Simulation summary

- clean TiN(100), reaction Cu(dmap)2 → C10H23CuN2O2* + H* (by C-H scission, with the H going to the surface's N; Cu(dmap)2 = bis(1-dimethylamino-2-propoxo)copper), 1.78 nm² supercell: r2SCAN+rVV10 atoms-in-molecules (AIM) charge of the reacting Ti atom at the transition state 1.87 e, atoms-in-molecules (AIM) charge of the reacting N atom at the transition state -1.72 e, atoms-in-molecules (AIM) charge of the reacting C atom at the transition state -0.37 e, atoms-in-molecules (AIM) charge of the reacting H atom at the transition state 0.35 e